Simulation summary

compound	symmetry	system	method	remark	result
GaN	-	substitutional Ge impurity at the Ga site paired with a substitutional Ca impurity at the Ga site, charge +1, spin 1/2, about C1 symmetry, nucleus: N with 4 Ga at 1.92 to 1.96 Å, 2.88 Å from the atom with the most spin	PBEsol on HSE06 geometries	-	¹⁴N isotropic hyperfine coupling constant 2.15 MHz; dipolar hyperfine coupling T of ¹⁴N (A∥ = A_iso + 2T) 3.22 MHz; ¹⁴N quadrupole coupling constant e²qQ/h 0.33 MHz; spin density integrated over the atom's Voronoi cell 0.061 electrons
wurtzite AlN	P63mc	Na on Al's site, charge -1, spin 1/2, about Cs symmetry, nucleus: N with 3 Al at 1.80 to 1.82 Å and 1 Na at 2.17 Å, 3.61 Å from the atom with the most spin, mean of 2 alike	HSE06	-	¹⁴N isotropic hyperfine coupling constant 0.83 MHz; dipolar hyperfine coupling T of ¹⁴N (A∥ = A_iso + 2T) 1.27 MHz; ¹⁴N quadrupole coupling constant e²qQ/h -0.72 MHz; ηQ 0.21; spin density integrated over the atom's Voronoi cell 0.023 electrons; PAW-sphere p spin population of the atom 0.016 electrons
zinc blende BN	-	substitutional Ti impurity at the B site, charge -1, spin 1, about Td symmetry, nucleus: N with 4 B at 1.53 to 1.57 Å, 4.0 Å from the atom with the most spin, mean of 12 alike	r2SCAN on HSE06 geometries	in a test radical the isotropic part was over 25% off the all-electron value	¹⁴N isotropic hyperfine coupling constant 1.72 MHz; dipolar hyperfine coupling T of ¹⁴N (A∥ = A_iso + 2T) 0.12 MHz